Computed values

α-Al2O3 (space group R-3c), Hf on Al's site next to N on O's site, charge -1, spin 1/2, about C1 symmetry, nucleus: Hf with 1 N at 2.05 Å and 5 O at 2.06 to 2.21 Å, part of the defect and with the most spin
functional: r²SCAN on HSE06 geometries
net spin on the atom (in its Voronoi cell): 0.626 electrons

monoclinic hafnium(IV) oxide, complex formed by a substitutional tin impurity at the hafnium site and a substitutional niobium impurity at the hafnium site (Sn_Hf–Nb_Hf), charge 0, spin 1/2, about C1 symmetry, nucleus: Hf with 7 O at 2.05 to 2.26 Å, 4.04 Å from the atom with the most spin
functional: HSE06 hybrid DFT
net spin on the atom (in its Voronoi cell): 0.003 electrons
net d spin on the atom (in its PAW sphere): 0.003 electrons

HfZrO4 (space group Pc), Sc on Hf's site next to a vacancy of O, polar orthorhombic phase, Hf and Zr in alternate (001) planes, charge +2, spin 1/2, on the O site with 2 Hf and 1 Zr at a mean 2.11 Å, about C1 symmetry, nucleus: Sc with 6 O at 2.05 to 2.24 Å, part of the defect, 2.24 Å from the atom with the most spin
functional: PBEsol on HSE06 geometries
net spin on the atom (in its Voronoi cell): -0.008 electrons

A-lanthanum sesquioxide, complex formed by a substitutional yttrium impurity at the lanthanum site and a substitutional yttrium impurity at the lanthanum site (Y_La–Y_La), charge -1, spin 1/2, about C1 symmetry, nucleus: La with 7 O at 2.31 to 2.74 Å, 3.97 Å from the atom with the most spin
functional: r²SCAN on HSE06 geometries
remark: the defect's images may have set the spin's place
net spin on the atom (in its Voronoi cell): 0.008 electrons

elemental silicon, complex formed by a substitutional selenium impurity and a substitutional germanium impurity (Se_Si–Ge_Si), charge +1, spin 1/2, about C3v symmetry, nucleus: Si with 4 Si at 2.35 to 2.36 Å, 5.78 Å from the atom with the most spin, mean of 3 alike
functional: HSE06 hybrid DFT
remark: probably depends on the cell's size
net spin on the atom (in its Voronoi cell): 0.007 electrons
net s spin on the atom (in its PAW sphere): 0.002 electrons
net p spin on the atom (in its PAW sphere): 0.002 electrons

4H-carborundum, complex formed by an interstitial fluorine atom and silicon on the carbon site (F_i–Si_C), 4H polytype, charge 0, spin 1/2, on the hexagonal site of C, about Cs symmetry, nucleus: Si with 3 C at 1.84 to 1.86 Å and 1 Si at 2.24 Å, 2.24 Å from the atom with the most spin
functional: DD-PBE0 on HSE06 geometries
remark: this charge is never the stable one
net spin on the atom (in its Voronoi cell): 0.211 electrons

zinc-blende GaP (space group F-43m), P on Ga's site, charge +1, spin 1/2, about C3v symmetry, nucleus: Ga with 4 P at 2.34 to 2.36 Å, 2.34 Å from the atom with the most spin, mean of 3 alike
functional: HSE06 hybrid DFT
net spin on the atom (in its Voronoi cell): 0.013 electrons
net s spin on the atom (in its PAW sphere): -0.002 electrons
net p spin on the atom (in its PAW sphere): -0.002 electrons
net d spin on the atom (in its PAW sphere): 0.009 electrons

germanium, arsenic-vacancy complex (V_Ge–As_Ge), at the measured lattice, charge -2, spin 1/2, about Cs symmetry, nucleus: Ge with 4 Ge at 2.45 to 2.46 Å, 4.31 Å from the atom with the most spin, mean of 2 alike
functional: PBEsol on HSE06 geometries
remark: probably depends on the cell's size; sensitive to the k-mesh
net spin on the atom (in its Voronoi cell): 0.015 electrons

gallium mononitride, complex formed by a substitutional indium impurity at the gallium site and a substitutional cadmium impurity at the gallium site (In_Ga–Cd_Ga), charge +1, spin 1, about C1 symmetry, nucleus: Ga with 4 N at 1.93 to 1.94 Å, 3.89 Å from the atom with the most spin
functional: r²SCAN on HSE06 geometries
net spin on the atom (in its Voronoi cell): -0.003 electrons

β-Si3N4 (space group P63/m), Cd on Si's site, charge 0, spin 1, about Cs symmetry, nucleus: Si with 4 N at 1.72 to 1.73 Å, 1.73 Å from the atom with the most spin
functional: DD-PBE0 on HSE06 geometries
net spin on the atom (in its Voronoi cell): 0.000 electrons

monoclinic zirconium(IV) oxide (space group P2_1/c), substitutional selenium impurity at the oxygen site (Se_O), charge +1, spin 1/2, on the O site with 3 Zr at a mean 2.09 Å, about C1 symmetry, nucleus: Se with 2 O at 2.42 to 2.58 Å and 4 Zr at 2.52 to 2.95 Å, part of the defect and with the most spin
functional: DD-PBE0 on HSE06 geometries
remark: this charge is never the stable one
net spin on the atom (in its Voronoi cell): 0.530 electrons

rutile titanium(IV) oxide (space group P4_2/mnm), substitutional vanadium impurity at the titanium site, charge -1, spin 1, about D2h symmetry, nucleus: Ti with 6 O at 1.93 to 2.00 Å, 3.57 Å from the atom with the most spin, mean of 4 alike
functional: DD-PBE0 on HSE06 geometries
net spin on the atom (in its Voronoi cell): 0.006 electrons

wurtzite AlN (space group P63mc), Ca on Al's site next to Sc on Al's site, charge +1, spin 1, about Cs symmetry, nucleus: Sc with 4 N at 2.02 to 2.08 Å, part of the defect, 4.7 Å from the atom with the most spin
functional: PBEsol on HSE06 geometries
net spin on the atom (in its Voronoi cell): 0.003 electrons